Calculated properties

Within HSE06, C3 La4 (I-43d, no. 220) is found to have a computed direct band gap of 0.87 eV and a ρ of 6.38 g/cm3.

Within HSE06, Cd2 Hg1 Li3 Sb3 (I-4m2, no. 119) is found to have a computed direct band gap of 0.43 eV.

cubic perovskite CsCaCl3 was studied in HSE06, where its computed direct band gap equals 6.98 eV.

Within HSE06, C4 Cu1 N3 (P1, no. 1) is found to have a computed direct band gap of 3.72 eV.